Simulation summary

According to transition-state theory on r2SCAN+rVV10, the reaction benzotriazole → C6H4N3* + H* (by N-H scission) on bare Cu(111) (0.88 nm² cell, gas at 10 Pa) (remark: this method missed its lab check on sticking probabilities; assumes that the H is carried off) has a log10 of the site-normalized net reaction rate in s⁻¹ at 150 °C, with competing channels neglected of 4.3, a log10 of the site-normalized net reaction rate in s⁻¹ at 250 °C, with competing channels neglected of 3.9, a log10 of the site-normalized net reaction rate in s⁻¹ at 350 °C, with competing channels neglected of 3.3 and a log10 of the site-normalized net reaction rate in s⁻¹ at 450 °C, with competing channels neglected of 2.9.

According to PBEsol on HSE06 geometries, a N_Ga center in GaN (charge -1, spin 1/2, about Cs symmetry, nucleus: Ga with 4 N at 1.86 to 1.97 Å, 3.45 Å from the atom with the most spin) has a nuclear quadrupole coupling constant (NQCC) of gallium-69 of -25.2 MHz and an integrated spin magnetization in the atom's Voronoi volume of 0.002 electrons.

At the r2SCAN+rVV10//rev-vdW-DF2 level, SiF(CH₃)₃(ads) → Si(CH₃)₃(ads) + F(ads) on the W(110) surface (remark: the same calculation in rev-vdW-DF2 missed its lab check) shows an E_TS − E_IS, with the adsorbed reactant as initial state of 0.62 eV and a saddle-point energy with respect to the gaseous reactant of -0.08 eV.

At the harmonic transition-state theory on optB88-vdW//rev-vdW-DF2 level, the reaction SiF3N(CH3)2* → SiF2N(CH3)2* + F* on Si-terminated TaSi2(10-12) (remark: the same calculation in rev-vdW-DF2 missed its lab check on barriers; DFT didn't follow the whole path) shows a lg(k_fwd/s⁻¹) at 200 °C of 5.0, a lg(k_fwd/s⁻¹) at 300 °C of 6.1, a lg(k_fwd/s⁻¹) at 400 °C of 6.8, a common logarithm of the rate constant of the back reaction in s⁻¹ per site, at 300 °C and unit coverages of 0.7 and a log10 of the reactive sticking probability at 300 °C of -6.0.

According to harmonic transition-state theory on RPBE//rev-vdW-DF2, the reaction Mo((CH3)3CNH)((CH3)3CN)(NH3)* → Mo((CH3)3CN)2(NH3)* + H* on Mo/N-terminated β-Mo2N(001) (remark: the program warned about an electronic state; the barrier may be too low, as DFT didn't follow the whole path) has a lg(k_fwd/s⁻¹) at 200 °C of 3.0, a lg(k_fwd/s⁻¹) at 300 °C of 4.7, a lg(k_fwd/s⁻¹) at 400 °C of 6.0 and a common logarithm of the rate constant of the back reaction in s⁻¹ per site, at 300 °C and unit coverages of 1.5.

At the r²SCAN level, shear displacement of 1/6[112̄] across the (111) slip plane in Al₃Sc [Pm3̄m] (cut between adjacent atomic planes with a spacing of 2.36 Å) shows a Burgers vector magnitude of the slip of 1.668 Å.

At the DFT-LDA level, Pca2₁ HfO₂ with 3.12% Ba on cation sites, compensated by vacancies on 1.56% of O sites ((001)-oriented film at -1% epitaxial strain, biaxial, one Hf₃₁BaO₆₃ special quasirandom structure, uniform switching through the Pbcm phase, oxygen ions passing through the cation planes) (remark: the same calculation in r2SCAN+rVV10 missed its lab check; real films switch at far lower fields) shows an ideal coercive field from the steepest point of the switching energy profile, forward of 23.5 MV/cm and a theoretical intrinsic coercivity from the steepest slope of the polarization-reversal path, backward of 20.8 MV/cm.

At the B2GP-PLYP-D3(BJ)//ωB97X-D3(BJ) level, ion-pair production in the gas phase (e + MoF(OH) → Mo(OH)⁺ + F⁻ + e) (remark: not checked against measurements) shows a thermodynamic threshold energy at 0 K of 9.53 eV.

According to harmonic transition-state theory on r2SCAN+rVV10//rev-vdW-DF2, NBN(ads) → BN(ads) + N(ads) on the Rh(111) surface (remark: the same calculation in rev-vdW-DF2 missed its lab check on barriers; the slab's lower magnetic state isn't used) has a lg(k_fwd/s⁻¹) at 200 °C of 1.2, a lg(k_fwd/s⁻¹) at 300 °C of 3.2, a lg(k_fwd/s⁻¹) at 400 °C of 4.7 and a common logarithm of the rate constant of the back reaction in s⁻¹ per site, at 300 °C and unit coverages of 0.0.

According to HSE06 on r2SCAN geometries, an In atom (bonded to 6 O at 2.12 to 2.45 Å) in amorphous indium gallium oxide with an atomic In:Ga ratio of 3:1 (melt-quench model no. 2, without defects) (remark: such values missed their lab check, which had only other elements; a learned potential made the glass) has a ¹¹⁵In nuclear quadrupole coupling constant (C_Q) of -158 MHz.

According to r2SCAN-D4/SMD//B3LYP-D4 with no outer waters, the aqueous conversion of [GeF5(H2O)]⁻ (octahedral, singlet) to [GeF5]⁻ (trigonal bipyramidal, singlet) (balanced by liquid water) (remark: not checked against measurements) has a standard Gibbs energy difference (products − reactants) at 25 °C of 20.2 kJ mol⁻¹.

At the ωB97M-V//PBE0-D3(BJ) level, the gas-phase reaction AuMe(SMe2) → AuMe + Me2S (remark: this method missed its lab check) shows a bond dissociation enthalpy at 298 K of 132.0 kJ mol⁻¹, a reaction Gibbs free energy at 298 K and 1 bar of 90 kJ mol⁻¹, a reaction Gibbs free energy at 500 K and 1 bar of 61 kJ mol⁻¹ and a reaction Gibbs free energy at 700 K and 1 bar of 32 kJ mol⁻¹.